DFT results

* Al2GeTe (I-42d), (110) surface, 10.5 Å film: MS-PBEl electron affinity χ 4.3 eV
* trigonal Y3PdAg2 intermetallic (P-3m1), (11-20) surface plane, d_slab = 10.0 Å: HSE06 electron work function 3.2 eV
* TaMoRuPt (Pmmm): HISS density of states within about 0.4 eV of the Fermi energy 0.508 states/eV per atom
* orthorhombic iron nickel boride (Fe3NiB2) (Fmm2): PET-OMat-S (machine-learned potential) θ_D from elastic constants 613.2 K
* tetragonal Al2PSb(110) surface (I-42d), d_slab = 6.2 Å: r2SCAN+D3(BJ) surface energy γ 1.0 J/m^2
* monoclinic yttrium sesquioxide(001) surface (C2/m), d_slab = 22.5 Å: r2SCAN+rVV10 calculated E_g 1.2 eV [measured: bulk Y2O3 (Ia-3): band gap 5.6 eV (approximate)]
* hexagonal barium metatitanate (P63/mmc), substitutional P on the O site (site 1 of 2), substituted fraction x = 1/18: PBEsol (remark: doubtful) net μ_spin per cell 0.200 μ_B, largest local spin magnetic moment μ_spin 0.088 μ_B
* rhombohedral niobium tungsten sulfide (NbWS4) (R3m), neutral antisite W on the Nb sublattice (site 2 of 2), 36 atoms per supercell: optB88-vdW density of states within about 0.4 eV of the Fermi energy 0.338 states/eV per atom